Computed values

Ge dangling bond backed by two O and one Ge near the GeO2/Ge(001) interface (model 2), 1.1 Å into the amorphous GeO2 from interface 1, total charge 0, reaction: Ge-H + HF → Ge-F + H2 by RPBE + transition-state theory with a kT/h prefactor (remark: one path at one site in one model; not checked against measurements) -> log10 of the zero-point-corrected forward rate per second (at 125 °C) -5.9, log10 of the zero-point-corrected forward rate per second (at 400 °C) 2.0, log10 of the zero-point-corrected reverse rate per second (at 125 °C) -1.6, log10 of the zero-point-corrected reverse rate per second (at 400 °C) 4.6
pristine Mo(110), band of the antisymmetric deformation of CH3 bonded to C (one mode per cell) at the reacting site before the step Et* → CH2=CH2* + H* (earlier: Et is adsorbed alone), 1.1 nm² cell by rev-vdW-DF2 (remark: such values missed their lab check in r2SCAN+rVV10) -> harmonic wavenumber 1300 cm-1
zinc blende aluminum phosphide [F-43m, cubic], F in an interstitial position, charge -1, no free-carrier scattering, 1e20 defects/cm³ by r2SCAN + T-matrix and Boltzmann transport (remark: this method missed its lab check on dopants that give free carriers; the defect's scattering is probably a little low; rough, as an atom is too loosely held to be harmonic) -> mean phonon-defect scattering rate (1 THz) 0.27 ns⁻¹, mean phonon-defect scattering rate (1.5 THz) 5.9 ns⁻¹, mean phonon-defect scattering rate (2 THz) 37 ns⁻¹, mean phonon-defect scattering rate (3 THz) 87 ns⁻¹, mean phonon-defect scattering rate (4 THz) 110 ns⁻¹, mean phonon-defect scattering rate (6 THz) 84 ns⁻¹
NH3* → NH2* + H* on Al/Co-terminated CoAl(110) with 6.6 preadsorbed Al(CH3) per nm², 0.91 nm² cell by harmonic transition-state theory on RPBE//rev-vdW-DF2 (remark: the layer rearranges into a higher form than its reference, and a lower one may exist) -> log10 of the backward rate constant in s⁻¹ (300 °C, per site at unit coverages) 3.2, log10 of the reaction probability per collision from the gas (300 °C, if the layer doesn't block it) -17.7
surface-bound Ni atom on Al-terminated NiAl(100) by rev-vdW-DF2 -> net Bader charge on the adsorbate -1.74 e, work function change on adsorption (one adsorbate per 1.0 nm²) 0.16 eV, highest harmonic wavenumber of the adsorbate 167 cm-1
Br/InP(110) with 12.2 Br atoms nm⁻² adsorbed on the originally clean surface, 1.47 nm² cell by HSE06//r2SCAN+rVV10 (remark: a rebuilt layer, which a real surface needn't reach; r2SCAN+rVV10 missed its lab check on level shifts) -> shift of the vacuum level from the unmodified surface (against the potential deep in the slab) 1.09 eV
Si:O (Fd-3m, [O] = 7.7×10²⁰ cm⁻³, 1.56% of Si sites), periodic array of neutral dopants, at the undoped r2SCAN lattice, site symmetry mm2, no spin-orbit coupling by r2SCAN (remark: not checked against measurements) -> calculated mean energy of the impurity band in the gap (above the valence band edge) 0.66 eV, calculated bottom of the impurity band in the gap (above the valence band edge) 0.47 eV, calculated top of the impurity band in the gap (above the valence band edge) 0.89 eV, filling of the impurity band in the gap 0.0 %, share on O of the impurity band in the gap 2 %, share on O's neighbors of the impurity band in the gap 47 %
α-cristobalite SiO2(101) surface with 4.9 single silanol groups/nm², reaction O-SiH2(NEt2)* + OH → O-SiH2(NEtCHMe)* + H2O (hydrogen abstraction by a radical; following O-H* + SiH2(NEt2)2 → O-SiH2(NEt2)* + HNEt2; the grafted Si is bonded to one O of the surface), 1.63 nm² cell by HSE06-D3(BJ)//r2SCAN+rVV10 with a ωB97M-V cluster correction (remark: not checked against measurements) -> reaction energy (from the separated reactants to the separated products) -1.07 eV, reaction energy (from the separated reactants to the adsorbed products, before desorption) -1.26 eV, desorption energy of the gaseous product 0.20 eV
interstitial O near the interface of amorphous Al2O3 on amorphous InGa3Zn2O8, 5.8 Å into the amorphous InGa3Zn2O8 from interface 1, bonded to 1 O at charge +2, bonded to 1 Ga + 2 In + 1 Zn at charge -2 by HSE06 (remark: one site in one model; the glass itself may hold the carrier; this method missed its lab check) -> transition level above valence band of amorphous InGa3Zn2O8 (+2/+1) 0.94 eV, transition level below conduction band of amorphous InGa3Zn2O8 (+2/+1) 1.92 eV, transition level above valence band of amorphous Al2O3 (+2/+1) 0.53 eV, transition level below conduction band of amorphous Al2O3 (+2/+1) 4.91 eV
m-zirconia, Tc on the Zr site, net spin 3 μB at charge 0 and 2 μB at charge -1 by DD-r2SCAN (remark: the host also self-traps holes; such values missed their lab check) -> emission width at 0 K (hole capture at charge -1) 0.56 eV
zircon-type ZrSiO4, La on the Zr site adjacent to La on the Zr site, charge +2, spin 2, about C2 symmetry, nucleus: O with 1 Si at 1.65 Å and 1 Zr at 2.12 Å, with the most spin, mean of 2 alike by DD-PBE0 on HSE06 geometries (remark: the defect's images may have set the spin's place) -> isotropic ¹⁷O hyperfine coupling a -12.5 MHz, axial ¹⁷O hyperfine coupling b (A∥ = a + 2b) -24.3 MHz, quadrupole coupling eQVzz/h of ¹⁷O -10.1 MHz, net spin on the atom (in its Voronoi cell) 0.598 electrons
HfO2 (polar orthorhombic Pca2₁) doped with Al on 12.5% of the cation sublattice and charge-balanced by vacancies on 3.12% of O sites, (111) film at -2% biaxial strain, one quasi-random Hf28Al4O62 cell, uniform polarization reversal with oxygen crossing the cation planes, through Pbcm by PBEsol (remark: the same calculation in r2SCAN+rVV10 missed its lab check; a more distorted form of the stress-free polar phase is lower; real films switch at far lower fields) -> intrinsic coercive field from the path's steepest slope (forward) 16.3 MV/cm, intrinsic coercive field from the path's steepest slope (backward) 17.0 MV/cm